First-principles data

| formula | space group | case | theory | remark | result |
|---|---|---|---|---|---|
| CaAg₂ | Imma, no. 74 | - | TASK | not checked against measurements | (ρ₀λ)_a, constant mean free path 12.3 ×10⁻¹⁶ Ω m²; ρ₀λ product along b (constant mean free path approximation) 19.4 ×10⁻¹⁶ Ω m²; resistivity–mean free path product for transport along c, constant-λ approximation 15.9 ×10⁻¹⁶ Ω m²; (ρ₀λ)_avg, average over transport directions, constant mean free path 15.3 ×10⁻¹⁶ Ω m² |
| 4H-silicon carbide | P6₃mc, no. 186 | vanadium-for-silicon substitution complexed with a phosphorus-for-carbon substitution, 4H, q = +2, point group C3v | RPBE at r2SCAN's lattice | - | mean separation of the defect's phosphorus atom from 3 neighbouring silicon atoms 2.181 Å |
| a-SiO₂ surface at a coverage of 4.1 OH/nm² | - | band of the C-C stretch of CH3 bonded to C (mixed with the N-C stretch of CH3 bonded to N; the higher in wavenumber of 2 such; one mode per cell) at the reacting site before the step O-H* + O-Hf(NEtMe)3* → (O)2Hf(NEtMe)2* + HNEtMe (earlier: Hf(NEtMe)4 binds at O-H and loses NEtMe as HNEtMe), cell area 1.5 nm² | rev-vdW-DF2 | not checked against measurements; one small patch, and a learned potential made the glass | out-of-plane IR intensity per cell 3.5 km/mol |
| cubic strontium titanate | Pm3̄m, no. 221 | iridium-for-titanium substitution (IrTi) | r²SCAN | - | minimum Ir–O interatomic distance in charge state 0 1.97 Å; off-center displacement of Ir (charge state 0) 0.01 Å; minimum Ir–O interatomic distance in charge state -1 2.02 Å; off-center displacement of Ir (charge state -1) 0.00 Å |
| indium phosphide | - | selenium–phosphorus complex (SeP–PIn), most stable geometry for each charge state | DD-r2SCAN | the pair may not be bound | lowest eigenvalue of the elastic dipole tensor in charge state +2, with the Fermi level at the VBM (positive for lattice expansion) -3.7 eV; P_2 (principal elastic dipole components ordered P_1 ≤ P_2 ≤ P_3, positive = expansive), q = +2, E_F = E_VBM -3.7 eV; elastic dipole tensor, max. principal value (q = +2, E_F at VBM, > 0 for expansion) 7.7 eV |
| CH₃CH(CH₃)NH₂ adsorbed on Al/Cu-terminated θ-CuAl₂(101) | - | - | rev-vdW-DF2 | - | closest N(ads)–Al(surf) contact 2.06 Å; internal C-C bond length of the adsorbate 1.52 Å; d_C–N of the adsorbed species 1.50 Å |
| monoclinic HfO2 | P21/c | Al on Hf's site next to interstitial Cu, charge -1, spin 1/2, about C1 symmetry, nucleus: Cu with 2 O at 1.92 to 1.95 Å, 1 Al at 2.53 Å and 3 Hf at 2.60 to 2.84 Å, part of the defect and with the most spin | DD-PBE0 on HSE06 geometries | this charge is never the stable one | Voronoi spin population of the atom 0.255 electrons |
| β-Si₃N₄(0001) with 6.0 NH₂/nm² and 6.0 NH/nm² | - | band of the antisymmetric N-H stretch of weakly hydrogen-bonded NH2 bonded to Si (5 modes per cell) at the reacting site after the step N-H* + MoF6 → N-MoF5* + HF, cell area 1.5 nm² | r2SCAN+rVV10 | such values missed their lab check in r2SCAN+rVV10; other bonds also changed, which the equation doesn't show; the product may have lower forms; rough for a hydrogen-bonded group | anharmonic frequency (Morse estimate) 3451 cm⁻¹ |
| Zn_2 on clean distorted-cubic TaN(100) | - | most stable structure located, not reacted with the substrate | GGA-PBEsol | the same calculation in r2SCAN+rVV10 missed its lab check; a soft, vacancy-free slab, unlike the real crystal | average adatom–adatom binding energy per atom of the cluster, isolated-adatom reference (positive = attractive) 0.23 eV; ΔE for detaching one adatom to infinite separation on the surface 0.47 eV; formation energy per atom relative to the bulk metal 0.66 eV; mean adsorption energy per atom relative to free atoms (positive = exothermic) 0.93 eV |
| amorphous Hf2Si2O5N2 | - | reaction Hf-O + H2 → Hf-H + H-O of one molecule with one Hf-O bond, at one 2.11 Å bond picked as typical, with the attacked Hf bonded to 4 O and 2 N, and the leaving O to 1 Si and 2 Hf at angles of 97° and 100° to the bond | r2SCAN+rVV10 | this method missed its lab check on reaction energies; a learned potential made the glass; other bonds change too; the search is unsure in glasses with a metal; the search may have missed a lower form | ΔG_rxn (25 °C, each gas at 1 bar) 2.93 eV; ΔG_rxn (400 °C, each gas at 1 bar) 3.44 eV; ΔG_rxn (900 °C, each gas at 1 bar) 4.13 eV |
| clean α-Al₂O₃(0001) slab | - | surface Al atom (bonded to 3 O, and to C of the adsorbate; 0.3 Å above the adsorbate-free surface's top heavy atom) beside the adsorbed product of the step CCTBA → CO* + C11H10Co2O5* (CCTBA dissociates at its Co-C bond), surface coverage 0.73 nm⁻² | r2SCAN+rVV10 | the product may have lower forms | smallest bond length d(Al–O) 1.70 Å; Al-O bond length (max) 1.71 Å; length of the Al-C bond to the adsorbed species 2.13 Å |
| K on Ta's site in amorphous Ir45Ta55 | - | mean over sites | PBEsol on r2SCAN geometries | not checked against measurements; a learned potential made the glass; only 2 sites gave a value | ΔE_sub, reference: bulk K, bulk Ta 5.98 eV |
| perovskite BaTiO3 with 1 Sr for Ba and 1 Hf for Ti in 8 formula units | - | one quasi-random cell, stress-free, space group R3m, pseudocubic axes a ≤ b ≤ c, single domain at 0 K and fixed strain | r2SCAN+rVV10 with PBEsol's Born charges and ε∞ | this method missed its lab check; the cell is polar, so this may be a frozen ferroelectric's response | ⟨ε_s⟩ 43.7; zero-frequency relative permittivity along a 43.7; static dielectric constant along b 43.7; static dielectric tensor component ε_cc 43.7 |
| oxygen-deficient ferroelectric o-phase Hf₀.₇₅Zr₀.₂₅O₂ (Pca2_1), uncompensated, O-site vacancy fraction 6.25% | - | zero external stress, single Hf₂₄Zr₈O₆₀ SQS cell, lowest-lying free (unconstrained) switching path found, 32-f.u. cell | HSE06 on r2SCAN+rVV10 geometries | the saddle is unconfirmed | computed electronic band gap (at the transition state) 1.6 eV |
| a-In–Ga–Zn–O with cation ratio In:Ga:Zn = 1:1:4 | - | O atom (bonded to 1 Ga and 3 Zn; 3.22 Å from the defect) at interstitial H (charge -1; as a hydroxyl; nearest metals Zn at 2.3 Å, Zn at 2.5 Å, Zn at 2.5 Å, Zn at 2.6 Å and Ga at 2.9 Å) | HSE06 on r2SCAN geometries | such values missed their lab check; a learned potential made the glass; it may ionize in a larger cell; metals trap two of the electrons, and in HSE06 such forms are almost never as stable as charge +1; includes a lasting rearrangement of the glass | oxygen-17 quadrupolar coupling C_Q -1.91 MHz |
| a-InGaZnO₄ cooled at a rate of 270 × 10¹² K/s | - | In atom (bonded to 5 O; 3.90 Å from the defect) at an O vacancy with one H 2.1 Å away (charge -1; as H on metal; the missing O was bonded to 1 Ga and 3 Zn; the metals nearest to the vacant site are Ga at 1.7 Å, Zn at 1.8 Å, Zn at 2.0 Å, Zn at 2.6 Å and Zn at 2.7 Å) | r²SCAN | not checked against measurements; a learned potential made the glass; it may ionize in a larger cell; metals trap two of the electrons, and in HSE06 such forms are almost never as stable as charge +1; includes a lasting rearrangement of the glass; without the cell's charged background, about 0.2 eV higher per unit of positive charge; with the core hole its sign may differ | initial-state indium 1s core-electron binding energy minus its mean value in the film without defects -0.27 eV; initial-state In 1s core-level binding energy shift relative to the same atom in the defect-free structure -0.38 eV |
| wurtzite AlN with 25% Sr and 25% Sn on the cation sublattice | - | no applied stress, one SQS realization with cell contents Al₂₄Sr₁₂Sn₁₂N₄₈ | r2SCAN+rVV10 | - | average effective coordination number of N 3.0; average first-shell bond length of N 1.968 Å |
| the gas-phase dissociative electron attachment e⁻ + Pt(CO)3(PMe3) → Pt(CO)3⁻ + PMe3 | - | - | PBE0-D3(BJ)//ωB97X-D3(BJ) | not checked against measurements | thermodynamic threshold (T = 0 K) -0.09 eV |
| adsorbate-free Ru(0001) | - | band of the C-H stretch of CH3 bonded to N (the 3rd highest in wavenumber of 3 such; one mode per cell) at the reacting site after the step SiMe3* → SiMe2* + Me* (earlier: SiMe3(NMe2) dissociates at its bond to NMe2), cell area 1.0 nm² | r2SCAN+rVV10 | the product may have lower forms | mean bond length ⟨r⟩ of the stretching bonds 1.111 Å; axial component of the bond's Cartesian interatomic force constant 24.5 eV/Å² |
| gaseous Si(NMe2)3(NEtMe) | - | name: tris(dimethylamino)(ethylmethylamino)silane | binary-encounter-Bethe (BEB) theory on G0W0 levels//ωB97X-D3(BJ) | not checked against measurements | peak position of the electron-impact ionization cross section 72 eV |
| germanium | - | arsenic–arsenic complex (AsGe–AsGe), most stable geometry for each charge state | DD-r2SCAN | the pair may not be bound | transition level ε(0/+) measured from the VBM 0.42 eV; pressure coefficient of the (+1/0) charge transition level with respect to the valence band edge -12 meV/GPa; shift per unit pressure of the (+1/0) trap depth measured from the conduction band edge, E_C − E_T 60 meV/GPa |
| amorphous gallium zinc oxide with an atomic Ga:Zn ratio of 5:1 | - | O atom (bonded to 2 Ga and 1 Zn; 3.39 Å from the defect) at an O vacancy holding one H (charge +1; as H on metal; the missing O was bonded to 2 Ga and 1 Zn; nearest metals Ga at 1.8 Å, Ga at 2.2 Å, Zn at 2.4 Å, Ga at 2.9 Å and Ga at 3.1 Å) | r²SCAN | not checked against measurements; a learned potential made the glass; without the cell's charged background, about 0.2 eV higher per unit of positive charge; with the core hole its sign may differ | initial-state oxygen 1s core-electron binding energy minus its mean value in the film without defects -0.07 eV; initial-state O 1s core-level binding energy shift relative to the same atom in the defect-free structure 0.09 eV |
| O vacancy occupied by a single H atom in amorphous In-Hf-Zn-O (In:Hf:Zn = 3:1:2) | - | site average | DD-PBE0 + transition-state theory with r2SCAN prefactors | a learned potential made the glass; not checked against measurements | order of magnitude (log10) of the per-second rate of the lowest-barrier hop from H on metal to hydroxyl at 100 °C, charge +1 -4.2; order of magnitude (log10) of the per-second rate of the lowest-barrier hop from H on metal to hydroxyl at 250 °C, charge +1 0.8; order of magnitude (log10) of the per-second rate of the lowest-barrier hop from H on metal to hydroxyl at 400 °C, charge +1 3.6 |
| silicon | - | sulfur–carbon complex (SSi–CSi), spin magnetic moments of 1 and 0 μB in charge states +1 and 0, respectively | HISS | such values missed their lab check | vertical luminescence energy for conduction-band electron capture, initial defect charge +1 0.58 eV; vertical photoionization energy for electron emission from charge state 0 0.90 eV; vertical emission energy for radiative capture of a hole by the defect in charge state 0 0.52 eV; vertical excitation energy from the VBM to the defect level, initial charge state +1 0.84 eV |
| gaseous W(CO)4(NH3) | - | name: amminetetracarbonyltungsten | G0W0@ωB97X-D3(BJ)//ωB97X-D3(BJ) | not checked against measurements | electron binding energy of occupied level 7, numbered downward from the highest with degenerate levels taken together 14.4 eV; electron binding energy of occupied level 8, numbered downward from the highest with degenerate levels taken together 14.7 eV; electron binding energy of occupied level 9, numbered downward from the highest with degenerate levels taken together 15.1 eV; electron binding energy of occupied level 10, numbered downward from the highest with degenerate levels taken together 15.7 eV; electron binding energy of occupied level 11, numbered downward from the highest with degenerate levels taken together 17.6 eV; electron binding energy of occupied level 12, numbered downward from the highest with degenerate levels taken together 18.3 eV |
| H-terminated Si₀.₅Ge₀.₅(100)-(2×1) (one H per dimer atom) | - | N atom (in C4H13N2Si; bonded to 2 C and Si; one of 2 alike) of the adsorbed product of the step Si-H* + SiH(NMe2)3 → Si-SiH(NMe2)2* + HNMe2, surface coverage 0.82 nm⁻² | r2SCAN on r2SCAN+rVV10 geometries | one random arrangement of the alloy; the product may have lower forms | Bader charge on N in the ground state -1.56 e; Bader charge on N in the core-hole state, including the charge of the hole -1.35 e; extra electrons in the adsorbate's Bader volumes with the core hole relative to the ground state (overestimate of charge transfer) 0.55 |
| HfZrO4 | Pc | Si on Hf's site next to interstitial O, polar orthorhombic phase, Hf and Zr in alternate (001) planes, charge -2, at a 3-fold site of O, C1 symmetry, atom: the defect's O, with 1 Si, 1 Hf, 1 Zr and 6 O as neighbours | r²SCAN | - | Einstein wavenumber ν̃_E in the stiffest direction with the remaining atoms held fixed 737 cm⁻¹; Einstein wavenumber along the intermediate principal axis (all other atoms fixed) 540 cm⁻¹; lowest vibrational wavenumber from the single-atom partial Hessian (all other atoms frozen) 334 cm⁻¹ |
| initially bare Al(100), after adsorbing 12.6 I per nm² | - | removal of one surface atom as AlI3(g), 1.27 nm² cell | RPBE//r2SCAN+rVV10 | not checked against measurements; a lower structure may exist; a rebuilt layer, which a real surface needn't reach; an upper bound | removal energy at the easiest site found, with any ligands taken from the surface -1.35 eV |
| MoP | P-6m2 | Mn migration by the vacancy mechanism, on Mo's site, paired with a vacancy of Mo | PBEsol on r2SCAN geometries | - | μ(Mn) in the lowest-energy state 1.74 Bohr magnetons |
| single P adatom on the Zr(0001) surface | - | - | transition-state theory on r2SCAN+rVV10 with PBEsol's prefactor | this method missed its lab check on barriers; the slab's magnetism may be an artefact | single-path hopping rate in the most favorable direction at 25 °C 7.2e+09 s⁻¹; single-path hopping rate in the most favorable direction at 100 °C 2.8e+10 s⁻¹; single-path hopping rate in the most favorable direction at 250 °C 1.3e+11 s⁻¹; single-path hopping rate in the most favorable direction at 400 °C 3.1e+11 s⁻¹ |
| glassy GeO₂ | - | reaction Ge-O + HCl → Ge-Cl + H-O of one molecule with one Ge-O bond, in the final state of the reaction at Ge in 4-fold O coordination, cleaving a typical 1.75 Å bond to O that linked 2 Ge at an angle of 126° | r2SCAN+rVV10 | a learned potential made the glass | interatomic distance from the attacked Ge center to the leaving-group O 3.14 Å; distance from the molecule-derived Cl to the attacked Ge site 2.13 Å; internuclear distance r from the transferred H to the Cl of the attacking molecule 3.22 Å; distance of the transferred hydrogen atom from the leaving oxygen atom 0.97 Å |
| TS2 for Si-O bond cleavage in Si(CH₃)(OH)₂-OSiH₃ by H₃PO₄ in water, a cluster model of a low-k organosilicate | - | 4 further explicit waters, etchant at 1 mol/L, associative path; at this point: Si-O breaks and H transfer | ωB97M-V/SMD//B3LYP-D4 | - | Si-O WBO (bond to leaving group) 0.38; IAO partial charge of the central Si 1.77 e; intrinsic atomic orbital (IAO) charge of the departing oxygen -0.93 e |